Computed values

1. wurtzite GaN (P63mc), Fe on Ga's site next to Mg on Ga's site, charge 0, spin 2, about Cs symmetry, nucleus: Fe with 4 N at 1.85 to 1.93 Å, part of the defect and with the most spin: HSE (remark: transition-metal guests' couplings missed their lab check; the orbital term is left out, and may be large) ⁵⁷Fe Fermi contact coupling -14.3 MHz, iron-57 axial hyperfine constant (A∥ − A_iso)/2 -1.52 MHz
2. β-Ga2O3, (Fe_Ga–Ge_Ga) defect complex, charge +1, spin 5/2, on the Ga site with 4 O at a mean 1.84 Å and the Ga site with 6 O at a mean 2.00 Å, about C1 symmetry, nucleus: Fe with 6 O at 1.93 to 2.22 Å, part of the defect and with the most spin: PBEsol on HSE06 geometries (remark: transition-metal guests' couplings missed their lab check; the orbital term is left out, and may be large) ⁵⁷Fe Fermi contact coupling -16.2 MHz, iron-57 axial hyperfine constant (A∥ − A_iso)/2 0.17 MHz